Simulation summary

| formula | space group | method | result | experiment |
|---|---|---|---|---|
| Ca8MgCd3As4Te6 | Pm, monoclinic | r2SCAN+rVV10 | density 4.70 g/cm³; energy above competing phases 2 meV/atom; cohesive energy 3.74 eV/atom | - |
| Zr5TiMo12O47Se | Cm, monoclinic | r2SCAN+rVV10 | density 4.03 g/cm³ | - |
| NiAl2TiO6 | R3, rhombohedral | r2SCAN+U | density 4.59 g/cm³ | - |
| GdSnTaO6 | Pna21, orthorhombic | r²SCAN | density 8.11 g/cm³; cohesive energy 6.53 eV/atom | - |
| Au3Ti10N9 | P4mm, tetragonal | r²SCAN | density 8.08 g/cm³; energy above competing phases 68 meV/atom; cohesive energy 6.14 eV/atom; states at Fermi level 0.41 per eV per atom | - |
| RhSbSe | P213 | r2SCAN+rVV10 | density 8.46 g/cm³; energy above competing phases -133 meV/atom; cohesive energy 4.42 eV/atom | density = 8.56 g/cm³ (pyrite type, 298 K, ordered, X-ray density) |
| CuMg4O5 | Pnnm, orthorhombic | r²SCAN | density 4.26 g/cm³; energy above competing phases 37 meV/atom; cohesive energy 4.99 eV/atom | - |
| TaNi2Os | P4/mmm, tetragonal | r²SCAN | density 15.54 g/cm³; cohesive energy 6.55 eV/atom; states at Fermi level 0.705 per eV per atom | - |
| Pt2Ga3 | R-3m, rhombohedral | r2SCAN+rVV10 | density 13.08 g/cm³; cohesive energy 4.59 eV/atom; states at Fermi level 0.279 per eV per atom | - |
| CdTiO3 | R3c, rhombohedral | r²SCAN | density 6.12 g/cm³; energy above competing phases 30 meV/atom; cohesive energy 5.37 eV/atom | CdTiO3 (orthorhombic, Pnma): density = 6.5 g/cm³ (298 K) |
| Y7Bi3O10Cl10 | Pm, monoclinic | r²SCAN | density 5.37 g/cm³; energy above competing phases 13 meV/atom; cohesive energy 5.39 eV/atom | - |
| Hf5Ni21Pt5Te10 | I4 | r²SCAN | density 10.12 g/cm³; energy above competing phases 14 meV/atom; cohesive energy 4.88 eV/atom; states at Fermi level 0.40 per eV per atom | - |
| CsLaRh4As4 | P4/mmm | r²SCAN | density 7.54 g/cm³; cohesive energy 4.62 eV/atom; states at Fermi level 0.478 per eV per atom | - |
| Ag12RhWO8(PO4)2 | F23, cubic | r²SCAN | density 6.92 g/cm³; cohesive energy 4.04 eV/atom | - |
| La4Ga6IF | R3m, rhombohedral | r2SCAN+rVV10 | density 6.25 g/cm³; energy above competing phases 46 meV/atom; cohesive energy 4.43 eV/atom; states at Fermi level 0.34 per eV per atom | - |
| Ti10C9Bi | P3m1, trigonal | r²SCAN | density 5.90 g/cm³; energy above competing phases 46 meV/atom; cohesive energy 6.77 eV/atom; states at Fermi level 0.20 per eV per atom | - |
| NiCrO4 | Cmcm, orthorhombic | r²SCAN | density 4.27 g/cm³; energy above competing phases -91 meV/atom; cohesive energy 4.90 eV/atom | - |
| La3InGa2N6 | Cc, monoclinic | r2SCAN+rVV10 | density 6.96 g/cm³; cohesive energy 5.17 eV/atom | - |
| Mn4GeSi | P2/m | r²SCAN | density 6.54 g/cm³; energy above competing phases 103 meV/atom; cohesive energy 3.74 eV/atom; states at Fermi level 0.45 per eV per atom | - |
| Ba3(AsO4)2 | R-3m, rhombohedral | r²SCAN | density 5.57 g/cm³; energy above competing phases -171 meV/atom; cohesive energy 5.18 eV/atom | density = 5.6 g/cm³ (trigonal) |
| KLi2Ba2F7 | I4/mmm, tetragonal | r2SCAN+rVV10 | density 4.44 g/cm³; energy above competing phases 55 meV/atom; cohesive energy 4.89 eV/atom | - |
| ilmenite NaSbO3 | - | rev-vdW-DF2 | density 4.83 g/cm³; energy above competing phases -85 meV/atom | density = 4.8 g/cm³ (powder, commercial grade, about 95% pure) |
| ScRh3Sn2 | P6mm | r²SCAN | density 8.55 g/cm³; cohesive energy 5.11 eV/atom; states at Fermi level 0.275 per eV per atom | - |
| MnIrTe4 | P-3m1, trigonal | GGA-PBEsol | density 8.68 g/cm³; energy above competing phases 40 meV/atom; states at Fermi level 0.59 per eV per atom | - |